Calculated properties

NbB/Si(001) interface; r²SCAN; interfacial energy: 1.77 J m⁻²
interface of PbZrO3 with LaAl0.5Y0.5O3, coherently strained to (001)-oriented PbZrO3; a dielectric-dependent hybrid + SOC (remark: this method failed a lab check: barrier for electrons); conduction band discontinuity ΔEc (positive if higher in the second layer): 2.166 eV
rock salt-structured NaCl(001) with a TiN(001) overlayer; r2SCAN+rVV10 (remark: this method failed a lab check: a work of adhesion's change between two substrates); interfacial cleavage energy: 0.34 J m⁻²; metal–substrate work of adhesion Wa (not exceeding 2σ_metal): 0.34 J m⁻²; contact angle: 144 degrees
Ir(100) deposited on AlInAs2(001) [zincblende (100)]; r2SCAN+rVV10 (remark: this method failed a lab check: work of separation); work of separation (WoS): 2.77 J m⁻²
Ca4P2O(001)/BAs(110) heterostructure; r2SCAN+rVV10 with HSE06 band edges; valence band discontinuity ΔEv (positive if higher in the film): 0.56 eV; conduction band discontinuity ΔEc (positive if higher in the film): 0.84 eV
amorphous ZrO2 covered by crystalline W3TiN4, with 4.5 interfacial O atoms per nm²; r²SCAN (remark: a learned potential made the glass); vacuum work function of the separated metal slab: 6.025 eV
P-4m2 InGaP2(112) [zincblende (110)] on I-42d CuInSe2(110), fit 2; r2SCAN+rVV10; interfacial separation energy per unit area: 1.41 J m⁻²; distance between the closest film and substrate atoms: 2.22 angstrom; interface dipole Δ: -0.07 eV
Cl_i at the In0.25Ga0.75N/GaN(0001) heterointerface, 2.85 × 10¹⁴ atoms per square centimeter; HSE06; segregation energy from bulk GaN: -1.11 eV; segregation energy from bulk In0.25Ga0.75N: -0.28 eV; energy of partitioning from GaN into In0.25Ga0.75N: -0.83 eV; change in the band discontinuities ΔEv and ΔEc (In0.25Ga0.75N minus GaN): 1.00 eV
C(001) (diamond type) with a Bi(0001) overlayer; r2SCAN+rVV10; interfacial separation: 2.14 angstrom
I4/mcm W5Si3(101) on P21/c MoO2(10-1); r2SCAN+rVV10; work of separation (WoS): 2.74 J m⁻²; shortest nearest-neighbor distance across the interface: 1.73 angstrom; CPD: -0.14 eV
amorphous ZrO2 covered by largely disordered Nb3La; r2SCAN with HSE06 band edges (remark: a learned potential made the glass; doubtful); barrier height ΦBp: 4.262 eV
IrO2(100)/La3TaO7(001) stack; r2SCAN+rVV10 with HSE06 band edges (remark: this method failed a lab check: a barrier's change between two metals on one substrate); barrier height ΦBn: 3.32 eV; barrier height ΦBp: 1.61 eV